DFT results

Crystal & Space group & Case & Method & Remark & Result & observed \\
\hline
trigonal ordered HfS0.5Se1.5 & P3m1 & - & PBE+D3(BJ) & without LO-TO splitting & ω_max(Γ) 301 cm-1 & - \\
simple cubic antimony & - & - & DFT-PBEsol & - & bulk modulus 65 GPa & Sb (R-3m): bulk modulus 38.3 GPa (298 K) \\
triclinic cesium strontium iodide (CsSrI3) & P1 & - & DFT (r2SCAN) & - & calculated direct gap Eg,dir 4.527 eV & - \\
trigonal LaYSc2O6 & P-3m1 & +5.4% [11-20]/[0001] shear strain & MACE-MPA-0+D3(BJ) (machine-learned potential) & - & strain energy 10.36 meV per atom; τ 4.301 GPa & - \\
monoclinic ZnAl2SnN4 & Pm & - & PET-OMat-S (machine-learned potential) & - & lowest zone-center optical phonon frequency (negative if imaginary) 111.0 cm-1 & - \\
trigonal PtNi3GeSi & P3m1 & - & revPBE & - & N(E) within ~0.2 eV of EF 0.550 states/eV per atom & - \\
MgZnSe2 & P3m1 & -0.8% biaxial strain in the (0001) plane & DFT-PBEsol & without LO-TO splitting & ω_max(Γ) 294 cm-1 & - \\
MnFe2Ni9 & P4/mmm & -0.8% biaxial strain in the (001) plane & PET-OMat-S (machine-learned potential) & - & strain energy 1.061 meV per atom; mean in-plane stress σ∥ (positive = tensile) -1.937 GPa & - \\